Simulation summary

1. clean W(110) surface, reaction Hf(NMe2)4 → C8H23HfN4* + H* (by C-H scission; Hf(NMe2)4 = tetrakis(dimethylamido)hafnium) at a full inhibitor layer of iodoethane (bound by EtI → C2H4* + I* + ½ H2; 2.7 per nm²), less one molecule per cell,, 1.48 nm² supercell: r²SCAN+rVV10 (remark: the inhibitors move aside, over an unknown barrier; the reference layer relaxed to a lower form) partial charge of the reacting W atom at the transition state from Bader analysis 0.25 e, partial charge of the reacting C atom at the transition state from Bader analysis 0.07 e, partial charge of the reacting H atom at the transition state from Bader analysis -0.15 e
2. O-site vacancy in amorphous quaternary In–Ga–Zn–O, In:Ga:Zn = 3:1:2, number of atoms: 168, sample index: 2, Fermi level: CBM, reference: ½O2: HISS (remark: a learned potential made the glass; not checked against measurements) E_form,min + E_mig (long-range), charge +2 3.90 eV